1. bare TiN(100), dicarbonyl(methylcyclopentadienyl)(nitrosyl)molybdenum adsorbed on a full inhibitor layer of acetylacetone (enol) (bound by Hacac → C5H7O2* + ½ H2; 3.4 per nm²), 1.78 nm² cell: transition-state theory on optB88-vdW//r2SCAN+rVV10 (remark: not checked against measurements; its electronic state is in doubt; with estimated vibrations) decadic logarithm of the molecular desorption rate constant in s⁻¹ at 150 °C 11.2, decadic logarithm of the molecular desorption rate constant in s⁻¹ at 250 °C 12.5